DFT results

| crystal | space group | case | functional | result |
|---|---|---|---|---|
| RbClF6 | R-3m | - | DFT-HSE06 | calculated electronic band gap 4.50 eV |
| BaBiO3 | Pm-3m | at 8 GPa | DFT-r2SCAN | optical reflectance for 589 nm light 0.435 %; n(589 nm) 0.926; optical constant k at λ = 589 nm 0.104; n(193 nm) 2.313; optical constant k at λ = 193 nm 0.782 |